Computed values

1. am-InGaZnO4, O atom (bonded to 1 In, 2 Ga and 1 Zn; 3.45 Å from the defect) at interstitial H (charge +1; as a hydroxyl; nearest metals Zn at 2.2 Å, Zn at 2.4 Å, Zn at 2.7 Å, In at 2.7 Å and In at 2.9 Å): r²SCAN (remark: not checked against measurements; a learned potential made the glass; without the cell's charged background, about 0.2 eV higher per unit of positive charge; with the core hole its sign may differ) initial-state O 1s binding-energy shift (relative to its element's mean in the defect-free film) 0.48 eV, initial-state O 1s binding-energy shift (relative to the same atom without the defect) 0.10 eV
2. amorphous InGaZnO_x (In/Ga/Zn molar ratio 1/4/1), O atom (bonded to 1 In and 2 Ga; 3.21 Å from the defect) at an O vacancy (charge 0; the missing O was bonded to 1 In and 2 Ga; nearest metals Ga at 1.3 Å, Ga at 1.7 Å, In at 2.5 Å, Ga at 3.1 Å and Ga at 3.4 Å): r²SCAN (remark: not checked against measurements; a learned potential made the glass; with the core hole its sign may differ) initial-state O 1s binding-energy shift (relative to its element's mean in the defect-free film) 0.09 eV, initial-state O 1s binding-energy shift (relative to the same atom without the defect) -0.10 eV
3. amorphous In-Ga-Zn oxide (In:Ga:Zn = 1:3:2), O atom (neighbours Ga at 1.81 Å (which has 4 O), Zn at 1.96 Å (4 O), In at 2.11 Å (5 O)), defect-free, quenched sample 2: r²SCAN (remark: not checked against measurements; a learned potential made the glass) initial-state O 1s binding-energy shift (relative to its element's mean in the defect-free film) -0.84 eV
4. amorphous In2O3, O atom (bonded to 4 In; 3.00 Å from the defect) at an O vacancy (charge 0; the missing O was bonded to 4 In; nearest metals In at 1.8 Å, In at 2.0 Å, In at 2.6 Å, In at 3.0 Å and In at 3.7 Å): r²SCAN (remark: not checked against measurements; a learned potential made the glass; it may ionize in a larger cell; with the core hole its sign may differ) initial-state O 1s binding-energy shift (relative to its element's mean in the defect-free film) 0.59 eV, initial-state O 1s binding-energy shift (relative to the same atom without the defect) 0.08 eV
5. amorphous ternary oxide containing gallium and zinc in a mole ratio of 1 to 2, O atom (bonded to 3 Ga; 2.98 Å from the defect) at interstitial H (charge -1; as H on metal; nearest metals Zn at 1.6 Å, Zn at 1.7 Å, Zn at 2.9 Å, Ga at 3.0 Å and Zn at 3.2 Å): r²SCAN (remark: not checked against measurements; a learned potential made the glass; usually not the lowest form at this charge; without the cell's charged background, about 0.2 eV higher per unit of positive charge; with the core hole its sign may differ) initial-state O 1s binding-energy shift (relative to its element's mean in the defect-free film) 0.07 eV, initial-state O 1s binding-energy shift (relative to the same atom without the defect) 0.10 eV
6. amorphous In-Ga oxide (In:Ga = 1:2), O atom (bonded to 1 In and 2 Ga; to 2 In and 2 Ga without the defect; 2.65 Å from the defect) at an O vacancy holding one H (charge -1; as H on metal; the missing O was bonded to 4 Ga; nearest metals Ga at 1.7 Å, Ga at 2.0 Å, Ga at 2.2 Å, Ga at 2.2 Å and Ga at 3.3 Å): r²SCAN (remark: not checked against measurements; a learned potential made the glass; it may ionize in a larger cell; metals trap two of the electrons, and in HSE06 such forms are almost never as stable as charge +1; without the cell's charged background, about 0.2 eV higher per unit of positive charge; with the core hole its sign may differ) initial-state O 1s binding-energy shift (relative to its element's mean in the defect-free film) -0.63 eV, initial-state O 1s binding-energy shift (relative to the same atom without the defect) -0.51 eV
7. amorphous ternary oxide containing indium and gallium in a mole ratio of 1 to 1, O atom (bonded to 2 In and 1 Ga; 2.89 Å from the defect) at interstitial H (charge -1; as H on metal; nearest metals In at 1.7 Å, In at 2.0 Å, Ga at 3.2 Å, Ga at 3.5 Å and In at 3.5 Å): r²SCAN (remark: not checked against measurements; a learned potential made the glass; usually not the lowest form at this charge; includes a lasting rearrangement of the glass; without the cell's charged background, about 0.2 eV higher per unit of positive charge; with the core hole its sign may differ) initial-state O 1s binding-energy shift (relative to its element's mean in the defect-free film) -0.32 eV, initial-state O 1s binding-energy shift (relative to the same atom without the defect) 0.10 eV
8. amorphous ternary oxide containing indium and zinc in a mole ratio of 1 to 1, O atom (bonded to 4 Zn; 2.47 Å from the defect) at interstitial H (charge -1; as H on metal; nearest metals In at 1.8 Å, Zn at 2.3 Å, Zn at 2.7 Å, Zn at 2.9 Å and Zn at 3.0 Å): r²SCAN (remark: not checked against measurements; a learned potential made the glass; usually not the lowest form at this charge; includes a lasting rearrangement of the glass; without the cell's charged background, about 0.2 eV higher per unit of positive charge; with the core hole its sign may differ) initial-state O 1s binding-energy shift (relative to its element's mean in the defect-free film) -0.15 eV, initial-state O 1s binding-energy shift (relative to the same atom without the defect) -0.16 eV
9. amorphous InGaZnO_x (In/Ga/Zn molar ratio 3/1/2), O atom (bonded to 1 In, 1 Ga and 1 Zn; 1.64 Å from the defect) at interstitial H (charge +1; as a hydroxyl; nearest metals Ga at 2.4 Å, In at 2.6 Å, In at 2.6 Å, Zn at 2.7 Å and In at 2.8 Å): r²SCAN (remark: not checked against measurements; a learned potential made the glass; without the cell's charged background, about 0.2 eV higher per unit of positive charge; with the core hole its sign may differ) initial-state O 1s binding-energy shift (relative to its element's mean in the defect-free film) 0.47 eV, initial-state O 1s binding-energy shift (relative to the same atom without the defect) 0.57 eV
10. amorphous In-Ga-Zn oxide (In:Ga:Zn = 2:1:3), O atom (neighbours Ga at 1.86 Å (which has 4 O), Zn at 2.10 Å (4 O), Zn at 2.19 Å (4 O), In at 2.19 Å (5 O); 2.37 Å from the defect) at an O vacancy (charge 0; the missing O was bonded to 2 In, 1 Ga and 1 Zn; nearest metals In at 1.9 Å, In at 2.2 Å, Ga at 2.4 Å, Zn at 3.0 Å and Zn at 3.4 Å): r²SCAN (remark: not checked against measurements; a learned potential made the glass; includes a lasting rearrangement of the glass; with the core hole its sign may differ) initial-state O 1s binding-energy shift (relative to its element's mean in the defect-free film) 0.54 eV, initial-state O 1s binding-energy shift (relative to the same atom without the defect) 0.42 eV
11. amorphous InGaZnO_x (In/Ga/Zn molar ratio 5/1/3), O atom (bonded to 2 In and 2 Zn; 3.70 Å from the defect) at an O vacancy holding one H (charge +1; as H on metal; the missing O was bonded to 2 In, 1 Ga and 1 Zn; nearest metals In at 2.0 Å, In at 2.2 Å, Zn at 2.5 Å, Ga at 2.8 Å and Zn at 3.6 Å): r²SCAN (remark: not checked against measurements; a learned potential made the glass; the structure isn't a minimum in HSE06; without the cell's charged background, about 0.2 eV higher per unit of positive charge; with the core hole its sign may differ) initial-state O 1s binding-energy shift (relative to its element's mean in the defect-free film) 0.40 eV, initial-state O 1s binding-energy shift (relative to the same atom without the defect) 0.08 eV
12. orthorhombic Hf0.5Zr0.5O2(100) film on an amorphous SiO2 substrate, model's only O atom bonded to two Si, one Hf and one Zr in the amorphous SiO2 in a stack: PBEsol on HSE06 geometries (remark: atoms' shifts narrowly missed their lab check; one small model of the interface; the alloy is an ordered stand-in; includes this model's interface dipole) initial-state O 1s binding-energy shift (relative to the mean line inside the orthorhombic Hf0.5Zr0.5O2) 1.43 eV
13. amorphous ternary oxide containing indium and zinc in a mole ratio of 1 to 3, O atom (bonded to 2 In and 2 Zn; 3.54 Å from the defect) at an O vacancy holding one H (charge +1; as H on metal; the missing O was bonded to 1 In and 3 Zn; nearest metals Zn at 1.9 Å, Zn at 1.9 Å, Zn at 2.5 Å, In at 2.7 Å and In at 3.3 Å): r²SCAN (remark: not checked against measurements; a learned potential made the glass; the structure isn't a minimum in HSE06; without the cell's charged background, about 0.2 eV higher per unit of positive charge; with the core hole its sign may differ) initial-state O 1s binding-energy shift (relative to its element's mean in the defect-free film) 0.46 eV, initial-state O 1s binding-energy shift (relative to the same atom without the defect) 0.14 eV
14. amorphous InGaZnO_x (In/Ga/Zn molar ratio 2/1/2), O atom (bonded to 1 In, 1 Ga and 2 Zn; 2.81 Å from the defect) at an O vacancy (charge +2; the missing O was bonded to 1 Ga and 3 Zn; nearest metals Ga at 2.1 Å, Zn at 2.2 Å, Zn at 2.3 Å, Zn at 2.7 Å and Zn at 3.2 Å): r²SCAN (remark: not checked against measurements; a learned potential made the glass; includes a lasting rearrangement of the glass; without the cell's charged background, about 0.2 eV higher per unit of positive charge; with the core hole its sign may differ) initial-state O 1s binding-energy shift (relative to its element's mean in the defect-free film) 0.47 eV, initial-state O 1s binding-energy shift (relative to the same atom without the defect) 0.27 eV
15. amorphous InGaZnO_x (In/Ga/Zn molar ratio 1/1/4), O atom (bonded to 1 In and 3 Zn; 3.31 Å from the defect) at an O vacancy holding one H (charge +1; as H on metal; the missing O was bonded to 4 Zn; nearest metals Zn at 2.0 Å, Zn at 2.0 Å, Zn at 2.0 Å, Zn at 3.0 Å and Zn at 3.4 Å): r²SCAN (remark: not checked against measurements; a learned potential made the glass; without the cell's charged background, about 0.2 eV higher per unit of positive charge; with the core hole its sign may differ) initial-state O 1s binding-energy shift (relative to its element's mean in the defect-free film) -0.13 eV, initial-state O 1s binding-energy shift (relative to the same atom without the defect) -0.01 eV
16. amorphous ternary oxide containing indium and gallium in a mole ratio of 3 to 1, O atom (bonded to 2 In and 1 Ga; 3.24 Å from the defect) at an O vacancy (charge +2; the missing O was bonded to 4 In; nearest metals In at 2.4 Å, In at 2.5 Å, In at 2.6 Å, In at 3.1 Å and In at 3.2 Å): r²SCAN (remark: not checked against measurements; a learned potential made the glass; includes a lasting rearrangement of the glass; without the cell's charged background, about 0.2 eV higher per unit of positive charge; with the core hole its sign may differ) initial-state O 1s binding-energy shift (relative to its element's mean in the defect-free film) -0.44 eV, initial-state O 1s binding-energy shift (relative to the same atom without the defect) 0.03 eV